compound, symmetry, case, functional, remark, result
tungsten digermanide, "I4/mmm, #139", "Cu-for-Ge substitution, 1 of 18 replaced", DFT (r2SCAN), -, density of states N(E) averaged over approximately EF ± 0.4 eV 0.298 states/eV per atom
Sc₂FeIn, "P4/mmm, #123", "(110) slab, 6.7 Å slab", DFT (PBEsol), -, net magnetization 0.22 μB per atom
BaTiP₂O₈, "P3̄, #147", -, DFT (r2SCAN), -, strong-absorption onset (α = 10 μm⁻¹) 3.550 eV; power reflection coefficient at 589 nm 10.55 %; real refractive index (589 nm) 1.962; optical constant k at λ = 589 nm 0.000; real refractive index (193 nm) 1.654; optical constant k at λ = 193 nm 0.537
NbCu₂, "P6/mmm, #191", "(101̄1) slab, 10.5 Å slab", HISS, -, work function φ 4.25 eV
TaMo₃ReS₁₀, "Cm, #8", "2D slab, 2-layer-thick film", vdW-DF-cx, doubtful, CBM depth below vacuum 4.80 eV
Ti2Co3Ni, R-3m, "Sc substituting for Ti, 1 in 8", PBEsol+DMFT, -, largest screened d-shell local moment in the paramagnetic phase 0.377 μB; largest instantaneous d-shell magnetic moment 1.645 μB
Pd₃In₇, "Im3̄m, #229", "As-for-Pd substitution, 1 of 12 replaced", DFT (PBEsol), -, substitution energy 2.08 eV
HfZrSSe₃, "Cm, #8", -, DFT (LDA), doubtful: it includes the strain energy of another functional's geometry, E_f -1.42 eV atom⁻¹
Sc₄C₂SSe, "P6̄m2, #187", "P-for-C substitution, 1 of 8 replaced", hybrid DFT (HSE06), -, substitution energy -1.24 eV
TaPtZn2, P4mm, "(110) surface, 4.0 Å film", hybrid DFT (HSE06), doubtful: it includes the strain energy of another functional's geometry, surface energy σ 1.77 J/m^2
Sr₂NiCuP₂, "P6̄m2, #187", "(112̄0) slab, 5.9 Å slab", AM05, -, density of states N(E) averaged over approximately EF ± 0.2 eV 0.680 states/eV per atom
Mg₃AuZn₈, "R3m, #160", "Ga-for-Zn substitution (site 2 of 4), 12.5% Ga doping", DFT (r2SCAN), -, cell length a 5.111 Å; c 25.23 Å; ⟨d⟩ from the doped site to its 6 NNs 2.601 Å; lattice volume change on a per-atom basis 1.572 %
Cs₄Au₄I₇Br₅, "Cmm2, #35", -, DFT (PBEsol), -, E_f -0.96 eV atom⁻¹
NbIrCo₄, "F4̄3m, #216", "neutral Nb-site vacancy, simulation box of 24 atoms", hybrid DFT (HSE06), "doubtful: the cells may be in different spin or electronic states, so their differences needn't come from the stated change", density of states N(E) averaged over approximately EF ± 0.4 eV 0.439 states/eV per atom; near-EF spin polarization -34.93 %; net magnetic moment of the simulation cell (spin only) 33.86 μB
Ca₃YZr₂N₆, "C2/m, #12", "(010) slab, 10.0 Å slab", DFT (r2SCAN), -, theoretical energy gap 0.00 eV
Ba₅Nb₄O₁₅, "P3̄m1, #164", "Ca-for-Nb substitution (3-fold site), 1 of 4 replaced", PBEsol+SOC, -, net magnetic moment of the simulation cell (spin only) 3.002 μB; largest single-site spin moment (m_max) 0.799 μB; maximum on-site orbital magnetic moment (absolute value) 0.002 μB
Hf2ZrS4Se2, P3m1, "Br substituting for Se (next to 3 Hf), 1 in 8", rVV10, doubtful, net magnetic moment of the simulation cell (spin only) 0.214 μB; largest single-site spin moment (m_max) 0.025 μB
Ga₅AlP₂As₄, "Cm, #8", -, DFT (PBEsol), -, E_f -0.36 eV atom⁻¹
Sr₃Fe₂CoO₉, "P3̄m1, #164", -, DFT (r2SCAN), doubtful, density of states N(E) averaged over approximately EF ± 0.4 eV 0.248 states/eV per atom; near-EF spin polarization -33.27 %
BaMoWO₆, "P312, #149", -, OFR2, -, density of states N(E) averaged over approximately EF ± 0.4 eV 0.312 states/eV per atom; near-EF spin polarization 91.06 %; largest single-site spin moment (m_max) 1.493 μB
FrPbCO₃F, "P6̄m2, #187", -, r2SCAN+rVV10, -, volume per atom 18.2 A^3/atom
VPd2Zn, P4/mmm, "(110) surface, 5.8 Å film", DFT (PBEsol), -, surface energy σ 2.04 J/m^2
Zr₂InGa₂, "P4/mbm, #127", "neutral Zr-site vacancy, 30 atoms per supercell, pure elements as reference", SevenNet-l3i5 (machine-learned potential), -, ΔEf 1.96 eV
SnPbCd8Se2Te8, Cmmm, -, DFT (r2SCAN), -, density of states N(E) averaged over approximately EF ± 0.4 eV 0.263 states/eV per atom; enthalpy of mixing ΔH_mix from the I4/mmm end members SnCd₄SeTe₄ and PbCd₄SeTe₄ -0.680 meV/atom
Cu₇Al, "Fm3̄m, #225", "neutral Cu-site vacancy (next to 2 Al and 10 Cu), 32-atom simulation cell, Cu-rich chemical potentials", hybrid DFT (HSE06), doubtful: it includes the strain energy of another functional's geometry, ΔEf 1.09 eV
Mg₂Pt₃Ga₂, "R3̄m, #166", "neutral Pt-on-Mg antisite, simulation box of 28 atoms", r2SCAN+rVV10+SOC, -, density of states N(E) averaged over approximately EF ± 0.4 eV 0.307 states/eV per atom
Zr₂GaN, "P6₃/mmc, #194", "Pb-for-Zr substitution, 1 of 16 replaced", TM, doubtful: it includes the strain energy of another functional's geometry, substitution energy 3.75 eV
Hf₆Zr₂CN₇, "Pmmm, #47", "O-for-N substitution (site 5 of 5), 1 of 14 replaced", HISS, -, density of states N(E) averaged over approximately EF ± 0.4 eV 0.230 states/eV per atom
WMo₂Se₂Te₄, "P6̄m2, #187", "P-for-Te substitution (site 2 of 2), 1 of 16 replaced", r2SCAN+rVV10, "doubtful: the moment doesn't fit the electron count, so bands are partly filled on this k-mesh", theoretical occupied-unoccupied gap 0.000 eV
Sr₂Rh₃PdGe₄, "P4̄m2, #115", "neutral Ge-site vacancy (site 2 of 3), 30 atoms per supercell, pure elements as reference", PET-OMAD-S (machine-learned potential), -, ΔEf 1.78 eV
SrPtZn, "Pnma, #62", "Pd-for-Pt substitution, 1 of 8 replaced", DFT (PBEsol), -, density of states N(E) averaged over approximately EF ± 0.4 eV 0.337 states/eV per atom
Ti3Pt, Pm-3n, "Ni substituting for Pt, 1 in 8", DFT (r2SCAN), -, substitution energy 2.14 eV